{"compound": "Ti(C₆H₆)₂(ads) on C54-TiSi₂(111) (Si-term., 8.8 Cl/nm² preadsorbed)", "system": "slab cell with a surface area of 1.82 nm²", "method": "rev-vdW-DF2", "remark": "the surface itself rearranges; an adsorbed state may be short-lived; the layer has a lower arrangement that the search missed; may include a further rebuilding of the surface", "longest Ti-C bond length within the adsorbate [Å]": 2.45, "longest C-C bond length within the adsorbate [Å]": 1.43}